AlBGaP₃ (C222₁) | optB88-vdW (remark: doubtful: it includes the strain energy of another functional's geometry) | formation energy -0.42 eV per atom
BiCaO₃ (R3) | SevenNet-0 (machine-learned potential) | formation energy -1.90 eV per atom
Ba₂MgSe₆SrZn₂ (C2/m) | SOGGA | formation energy -1.42 eV per atom
Br₂Cl₃In₃Na₂ (Cm) | r2SCAN+SOC | formation energy -1.31 eV per atom